Formula	Symmetry	Case	Method	Remark	Result
Zr$_4$BN$_3$	Pm-3m	dilute solid solution of silicon	r²SCAN	it replaces N	heat of solution at saturation 3.41 eV; change of volume 15.1 Å³ per solute atom
alpha-Ta$_2$C	P-3m1	dilute solid solution of selenium	r²SCAN	it replaces C	heat of solution at saturation 3.98 eV; change of volume 12.2 Å³ per solute atom; strongest binding with a neighbouring vacancy 0.45 eV
Ti$_6$Si$_2$B	P-62m	dilute solid solution of cobalt	r²SCAN	it replaces B	heat of solution at saturation 0.88 eV; change of volume 6.8 Å³ per solute atom
C40 TaSi$_2$	P6$_2$22	dilute solid solution of yttrium	r²SCAN	it replaces Ta	heat of solution at saturation 2.24 eV; change of volume 11.5 Å³ per solute atom; strongest binding with a neighbouring vacancy 0.40 eV
Ti$_3$HfN$_4$	Pm-3m	dilute solid solution of aluminum	r²SCAN	it replaces Hf	heat of solution at saturation 0.83 eV; change of volume -7.7 Å³ per solute atom
Al$_3$Ni$_2$Y	P6/mmm	dilute solid solution of iron	r²SCAN	it replaces Al	heat of solution at saturation 0.28 eV; change of volume -1.8 Å³ per solute atom; solute moment 2.9 μB
PtTe	R-3m	dilute solid solution of manganese	r2SCAN+rVV10	it replaces Pt	heat of solution at saturation 1.96 eV; change of volume 0.8 Å³ per solute atom; solute moment 3.5 μB
Ru$_2$SrP$_2$	I4/mmm	dilute F substitutional on P	r²SCAN	-	heat of solution at saturation 4.70 eV; change of volume 2.1 Å³ per solute atom
Ti$_7$SiN$_8$	Fm-3m	dilute solid solution of aluminum	r²SCAN	it replaces Si	heat of solution at saturation -1.71 eV; change of volume 1.2 Å³ per solute atom
CsCl-type RhFe	-	dilute solid solution of selenium	r²SCAN	it replaces Fe	heat of solution at saturation 1.69 eV; change of volume 2.7 Å³ per solute atom
Bi$_2$MnSr	I4/mmm	dilute solid solution of aluminum	r2SCAN+rVV10	it replaces Mn	heat of solution at saturation 0.95 eV; change of volume 2.6 Å³ per solute atom
Sr2RhO4	I41/acd	dilute La solute	r²SCAN	it replaces Sr	heat of solution at saturation -0.16 eV; change of volume 1.3 Å³ per solute atom
Cr2As	P-62m	dilute Sn solute	r²SCAN	it replaces As	heat of solution at saturation 0.89 eV; change of volume 13.3 Å³ per solute atom
Laves phase Cu$_3$Mg$_2$Si	-	dilute solid solution of iridium	r²SCAN	it replaces Cu	heat of solution at saturation 0.32 eV; change of volume 3.3 Å³ per solute atom
eta-Sn$_4$Au	Ccce	dilute solid solution of antimony	r²SCAN	it replaces Sn	heat of solution at saturation 0.21 eV; change of volume 2.3 Å³ per solute atom
A15 Mo$_3$Ge	-	dilute solid solution of yttrium	r²SCAN	it replaces Mo	heat of solution at saturation 2.55 eV; change of volume 8.7 Å³ per solute atom
IrSr$_2$O$_4$	I4$_1$/acd	dilute solid solution of silicon	r²SCAN	it replaces Ir	heat of solution at saturation 1.96 eV; change of volume -12.0 Å³ per solute atom
α-MoSi$_2$	-	dilute solid solution of ruthenium	r²SCAN	it replaces Mo	heat of solution at saturation 0.95 eV; change of volume -2.1 Å³ per solute atom
hexagonal Mn3Sn	P63/mmc	dilute Ti solute	r²SCAN	it replaces Mn	heat of solution at saturation 0.07 eV; change of volume 1.6 Å³ per solute atom; solute moment 1.2 μB
NbAs	I41md	dilute Ba solute	r²SCAN	it replaces Nb	heat of solution at saturation 5.65 eV; change of volume 24.6 Å³ per solute atom
YB$_6$	Pm-3m	dilute solid solution of copper	r²SCAN	it replaces Y	heat of solution at saturation 0.84 eV; change of volume 4.4 Å³ per solute atom
Hf$_6$CO	P-31c	dilute solid solution of copper	r²SCAN	it replaces O	heat of solution at saturation 2.36 eV; change of volume 14.4 Å³ per solute atom
TiV3N4	Pm-3m	dilute Si solute	r²SCAN	it replaces V	heat of solution at saturation 1.32 eV; change of volume -1.9 Å³ per solute atom
Ti$_4$GeSi$_3$	P2$_1$/m	dilute solid solution of palladium	r²SCAN	it replaces Ti	heat of solution at saturation 1.61 eV; change of volume 1.7 Å³ per solute atom
Sn$_4$Ni$_3$	C2/m	dilute solid solution of aluminum	r²SCAN	it replaces Sn	heat of solution at saturation 0.67 eV; change of volume -6.1 Å³ per solute atom
V3GeC	Cmcm	dilute As solute	r²SCAN	it replaces Ge	heat of solution at saturation 0.11 eV; change of volume -0.1 Å³ per solute atom
tetragonal YSi$_2$	-	dilute solid solution of scandium	r²SCAN	it replaces Y	heat of solution at saturation 0.54 eV; change of volume -5.6 Å³ per solute atom
AgMgY	P-62m	dilute solid solution of bismuth	r²SCAN	it replaces Ag	heat of solution at saturation -0.01 eV; change of volume 8.7 Å³ per solute atom
NbTi$_7$N$_8$	Fm-3m	dilute solid solution of rhodium	r²SCAN	it replaces Nb	heat of solution at saturation 2.67 eV; change of volume -1.0 Å³ per solute atom
WC-type MoN	P-6m2	dilute solid solution of ruthenium	r²SCAN	it replaces Mo	heat of solution at saturation 1.64 eV; change of volume 1.1 Å³ per solute atom
Mn$_6$Ge$_2$B	P-62m	dilute solid solution of silver	r²SCAN	it replaces Mn	heat of solution at saturation 1.22 eV; change of volume 6.3 Å³ per solute atom
Ti$_7$HfN$_8$	Fm-3m	dilute solid solution of silicon	r²SCAN	it replaces Hf	heat of solution at saturation 2.11 eV; change of volume -7.3 Å³ per solute atom